First-principles data

compound	symmetry	system	theory	remark	result
Co2Hf3Ge4	C2/m	Ga substituting for Ge (3-fold site), 1 in 16	HSE12	doubtful: the cells may be in different spin or electronic states, so their differences needn't come from the stated change	density of states within about 0.4 eV of the Fermi level 0.260 states/eV per atom; net spin moment of the cell 12.84 μB
V$_2$GaC	P6$_3$/mmc	Y$_{\mathrm{V}}$ defect, 25% Y doping	WC	doubtful: the average over energy may be far from the value at the Fermi level itself, and can even change the other way	density of states within about 0.4 eV of the Fermi level 0.585 states/eV per atom
Nb$_3$Se$_2$	I4/mmm	2D sheet, 2 layers thick	LDA	-	theoretical band gap 0.00 eV
CaNiCu4	P-6m2	neutral Ni interstitial, 36-atom cell, from the pure elements	r2SCAN	-	formation energy 1.71 eV
Au$_3$Ge$_2$	P$\bar{1}$	(010) surface, 15.8 Å thick film	HSE06	doubtful	density of states within about 0.2 eV of the Fermi level 0.328 states/eV per atom
NbMo$_3$S$_4$Se$_4$	Pmm2	neutral V$_{\mathrm{Mo}}$ defect (site 1 of 3), 24-atom simulation cell, with respect to the elemental phases	r2SCAN	doubtful: it includes the strain energy of another functional's geometry	formation energy 6.04 eV
InGa6P7	Imm2	neutral Ga vacancy (site 3 of 3), 28-atom cell	BEEF-vdW	-	theoretical widest gap near the Fermi level 1.041 eV; theoretical gap between filled and empty levels 0.000 eV
Nb$_2$TiMoC$_4$	I$\bar{4}$m2	-	r²SCAN+rVV10	-	density of states within about 0.4 eV of the Fermi level 0.407 states/eV per atom
NbPd$_{12}$Sn$_3$	P4/mmm	neutral V$_{\mathrm{Pd}}$ defect (site 4 of 5), 32-atom simulation cell, with respect to the elemental phases	r2SCAN	-	formation energy 1.84 eV
Ag$_2$MnSiS$_4$	I$\bar{4}$2m	-	DD-r²SCANH	-	magnetic moment 0.62 μB per atom
Sr$_2$Ag$_2$PBi	P3m1	(11$\bar{2}$0) surface, 4.6 Å thick film	r2SCAN	-	electron affinity 2.48 eV
CV$_2$	P$\bar{3}$m1	Cl$_{\mathrm{C}}$ defect, 1 out of 9	HSE12+SOC	-	density of states within about 0.4 eV of the Fermi level 0.366 states/eV per atom
Cs$_2$MnCl$_6$	Fm$\bar{3}$m	(110) surface, 7.2 Å thick film	r2SCAN	-	surface energy 0.13 J/m²
InGa3As2Sb2	Cmm2	Ge substituting for As, 25% Ge	HSE06	-	theoretical gap between filled and empty levels 0.000 eV
CaCuBi	P6$_3$mc	(10$\bar{1}$0) surface, 15.9 Å thick film	HSE06	doubtful: it includes the strain energy of another functional's geometry	surface energy 0.92 J/m²
Pt$_8$Sb	I4/mmm	-	HSE06	doubtful: it includes the strain energy of another functional's geometry	formation energy -0.17 eV per atom